Simulation summary

According to vdW-DF2, W-site Sb (Sb_{W}) (site 2 of 2) in W2MoVSe8 [Pmm2, orthorhombic] (substitution level 1/4) has a density of states within about 0.4 eV of the Fermi level of 0.558 states/eV per atom. According to DFT-r2SCAN, SrPt2Si [P6_222, hexagonal] has a density of states within about 0.4 eV of the Fermi level of 0.352 states/eV per atom. At the DFT-HSE06 level, Sc3PtAu2In3 [P31m, trigonal] shows a density of states within about 0.4 eV of the Fermi level of 0.308 states/eV per atom. At the r2SCAN+D3(BJ) level, S-site Se (SeS) in 2H-NbS2 (substitution level 1/16) (remark: doubtful: the cells may differ in a second way, such as a distortion that only some of them made, so their differences needn't come from the stated change) shows a density of states within about 0.4 eV of the Fermi level of 0.615 states/eV per atom.